First-principles data

At the HSE06+D3 level, SnGeTe2 (R3m) shows a calculated direct gap Eg^dir of 0.68 eV, a crystal density of 6.33 g/cm³ and a ΔE vs. competing phases of 18 meV per atom.

At the TASK level, the lithium lutetium titanium oxide LiLuTiO₄ (Pnma) shows a calculated energy gap of 3.06 eV.

According to r2SCAN, the thulium sulfide Tm₁₉S₂₄ (C2/m) (remark: 4f moments left out) has a magnetic moment of 0.00 μB per atom.

At the r2SCAN, for the best-conducting or the mean polarisation level, the calcium gallium nitride CaGaN (P4/nmm) (remark: above a zero of ε1 at 2.27 eV that is too damped to count) shows an energy ħω_pl of the lowest plasma resonance (highest-conductivity or mean polarisation) of 12.57 eV.

According to r2SCAN, the palladium gallium oxide Pd₂Ga₂O₇ (P2/m) has a ΔHf of -1.18 eV atom⁻¹.

According to r2SCAN, the (112̄0) surface of IrRhNdLaO₆ (R3) has a specific surface energy of 1.40 J m-2.

At the r2SCAN level, the lithium tungsten oxide LiW₃O₈ (P1̄) shows a ΔHf of -2.19 eV atom⁻¹.

According to Boltzmann equation in PET-MAD, on a structure that the potential relaxed and DFT didn't, MgGeB₂O₆ (R3̄) (temperature: 300) has a relative weight of the Wigner coherence term in κ_lat at 300 K (BTE with an ML interatomic potential) of 1.99 %, a fraction of the scattering of heat-carrying phonons arising from four-phonon (4ph) processes at 300 K in a Boltzmann transport calculation with a machine learning interatomic potential (MLIP) of 3.3 %, a MFP below which phonons contribute 50% of κ_lat at 300 K (ML potential, BTE) of 33.0 nm, an aa component of the lattice thermal conductivity tensor at 300 K (phonon Boltzmann equation, ML interatomic potential) of 19.23 W/m·K, a lattice thermal conductivity along the b axis at 300 K from the Boltzmann transport equation with a machine-learning potential of 19.23 W/m·K and a c-axis κ_lat at 300 K from Boltzmann transport with a machine-learned force field of 11.72 W/m·K.

According to r2SCAN, the (101̄3) surface of barium hafnium sulfide BaHfS₃ (P6₃/mmc) (remark: perhaps lowered by a distortion) has a specific surface energy of 0.68 J m-2.

According to Boltzmann equation in PET-MAD, on a structure that the potential relaxed and DFT didn't, with Ge's mass set to 28.1, Ga₂HgGeAs₄ (I4̄2m) (temperature: 300, grain: 50, mass of: Ge, mass: 28.1) has a wave-like tunneling fraction of κL at 300 K from the Boltzmann transport equation with a machine learning potential and one element's atomic mass altered of 1.09 %, a relative contribution of four-phonon processes to the scattering of heat-carrying modes at 300 K, from the Boltzmann transport equation with a machine-learned potential and one element's atomic mass modified of 12.0 %, a mean free path Λ50 at which the normalized cumulative κ_lat reaches 0.5 (BTE with an ML potential, one element's mass modified, T = 300 K) of 92.1 nm, a κL along a at 300 K (MLIP + BTE, one element's mass changed) of 8.41 W/m·K, a lattice thermal conductivity along the b axis at 300 K from the Boltzmann transport equation using a machine-learning potential with the atomic mass of one element changed of 8.41 W/m·K and a lattice thermal conductivity along the c axis at 300 K (BTE, machine-learning potential) with the atomic mass of one element changed of 6.79 W/m·K.

At the r2SCAN+U level, BaMn₂VO₈As (R3) shows a magnetic moment of 0.00 μB per atom.

According to rev-vdW-DF2, the tungsten silicide WSi₂ (P6₃/mmc) has a ΔHf of 0.06 eV atom⁻¹. As measured, WSi2 (tetragonal, I4/mmm) has a formation enthalpy of -22.4 kcal/mol.

At the Boltzmann equation in the hybrid HSE06 level, VOF (Pnma) (temperature: 300) shows a HSE06 average phonon linewidth-to-frequency ratio at 300 K of 1.0 % and a relative weight of the Wigner coherence term in κ_lat at 300 K (BTE with the HSE06 hybrid functional) of 1.84 %.

According to r2SCAN, BaCu₉Au₄ intermetallic (I4/mcm) has a shear modulus G of 38 GPa and a Young's modulus of 103 GPa.

According to r2SCAN+U, the chromium vanadium oxide CrVO₄ (C2/m) has a maximum magnetic moment on an individual atom of 2.32 μB, a μ_0M_s of 0.51 T and an energy of the lowest non-ferromagnetic order relative to the ferromagnetic state of 1 meV per magnetic atom. Measurements on CrVO4 (CrVO4 type, Cmcm) find an ordered moment of 2.1 μB (for Cr, neutron diffraction).

According to r2SCAN+rVV10, Y₄Sb₃Te₅ (P4̄2m) has a mean atomic volume of 28.2 Å3/atom.

At the r2SCAN+rVV10 level, HfGeTe (P4/nmm) shows a B0 of 101 GPa.

At the strained cells' stresses (r2SCAN+rVV10) level, the cadmium beryllium selenide Cd₄BeSe₅ (I4̄) shows a longitudinal (P-wave) modulus fed into AMSET of 84 GPa.

At the PBEsol level, CuPbOSe (P4/nmm) (wavelength: 555, thickness: 200) shows a b* of -6, a chroma in the L*a*b* color space of 9, a solar-weighted absorptance of a planar surface of 67 %, a light transmittance τv of a layer of thickness 200 nm under daylight illumination of 7 %, a width of the spectral range with hyperbolic behavior of 0.00 eV and a reflectance difference between polarizations at 555 nm of 4 points.

According to r2SCAN+D4, LaAsS (Pnma) has a shear modulus G of 49 GPa and a Young's modulus of 123 GPa.

At the r2SCAN+rVV10 level, the (010) surface of Hf4TaReTe4 (Cmmm) shows a WF of 3.83 eV.

At the r2SCAN+rVV10 level, the tin tantalum telluride SnTaTe₂ (P6̄m2) shows a shear modulus G of 19 GPa and a Young's modulus of 51 GPa.

At the r2SCAN level, ZrGeAs (P4/nmm) shows a ΔHf of -0.81 eV atom⁻¹.

According to PBEsol, RuCu2Al4 (R-3m) has a ΔHf of -0.38 eV atom⁻¹.